Calculated properties

DFT (PBEsol) run on YRh₄NiGa₂ (space group P4/mmm), neutral rhodium monovacancy (V_Rh), vs. pure elements, 32 atoms/cell finished: defect formation energy = 1.15 eV
hybrid DFT (HSE06) run on Al₂WO₆ (space group P3̄1m), (112̄0) slab, 9.5-Å-thick slab finished: ionization potential = 8.62 eV
DFT (PBEsol) run on GaAl₃PAs₃ (space group P3m1), neutral arsenic-on-gallium antisite (As_Ga), supercell size: 32 atoms finished: computed gap between filled and empty levels = 0.132 eV
hybrid DFT (HSE06) run on NaLiH₂S₂ (space group C2), neutral sulfur monovacancy (V_S), supercell size: 24 atoms finished: computed widest gap near the Fermi level = 4.575 eV, computed gap between filled and empty levels = 4.575 eV
MACE-MPA-0 (machine-learned potential) run on Y₂MnS₄ (space group Cmc2₁), neutral yttrium monovacancy (V_Y) (7-fold site), vs. pure elements, 28 atoms/cell (remark: not the ground state) finished: defect formation energy = 5.81 eV
PET-MAD-S 1.6 (machine-learned potential) run on Y2PdAg (space group P4/mmm) finished: energy of formation = -0.62 eV per atom
hybrid DFT (HSE06) run on HgZn₄S₂Te₃ (space group Cm), (010) slab, 6.2-Å-thick slab finished: ionization potential = 5.90 eV
DFT (PBEsol) run on ScF3 (space group R-3c), neutral F interstitial, 32-atom cell finished: largest shift of a host atom = 0.974 Å
SOGGA run on U2Pd2In (space group P4/mbm), (100) surface, 7.5 Å film finished: work function = 3.65 eV
DFT (r2SCAN) run on WCo₂Ni (space group P4/mmm), silver at the nickel position (Ag_Ni), 1/8 substitution (remark: doubtful: the average over energy may be far from the value at the Fermi level itself, and can even change the other way) finished: density of states within about 0.4 eV of the Fermi level = 0.877 states/eV per atom
DFT (r2SCAN) run on MgMnAu₁₄ (space group P4/mmm), neutral magnesium-on-gold antisite (Mg_Au) (site 3 of 5), supercell size: 32 atoms finished: mean outward shift of the defect site's first shell of neighbours = -0.022 Å, largest shift of a host atom = 0.032 Å
DFT (r2SCAN) run on CsRbY2Se4 (space group P-6m2) finished: lattice constant a = 4.231 Å, lattice constant c = 16.31 Å
r²SCAN+rVV10 run on W₂MoS₅Te (space group P3m1), neutral molybdenum monovacancy (V_Mo), vs. pure elements, 36 atoms/cell (remark: doubtful: it includes the strain energy of another functional's geometry) finished: defect formation energy = 6.92 eV
DFT (PBEsol) run on NbNi₈ (space group I4/mmm), (100) slab, 7.5-Å-thick slab finished: work function = 4.85 eV
HLE17 run on U₂PdS₄ (space group Fdd2), platinum at the palladium position (Pt_Pd), 1/4 substitution (remark: doubtful: the moment doesn't fit the electron count, so bands are partly filled on this k-mesh) finished: net spin moment of the cell = 18.11 μB, largest spin moment on one atom = 2.487 μB
HSEsol+SOC run on LaIrSbO (space group P4/nmm), (100) slab, 10.5-Å-thick slab finished: density of states within about 0.2 eV of the Fermi level = 0.197 states/eV per atom